First-principles data

crystal	case	method	⁶⁹Ga quadrupolar coupling constant C_Q [MHz]	∫(ρ↑ − ρ↓) dV over the atom's Voronoi cell [electrons]
β-Ga$_2$O$_3$	technetium substitutional on gallium, charge +2, spin 1, on the Ga site with 6 O at a mean 2.00 Å, about C1 symmetry, nucleus: Ga with 4 O at 1.82 to 1.87 Å, 3.39 Å from the atom with the most spin	DD-PBE0 on HSE06 geometries	21.2	0.006
GaN	(Cd(Ga)–Al(Ga)) defect complex, charge 0, spin 1/2, about Cs symmetry, nucleus: Ga with 4 N at 1.92 to 1.96 Å, 5.16 Å from the atom with the most spin, mean of 2 alike	PBEsol on HSE06 geometries	-7.28	0.003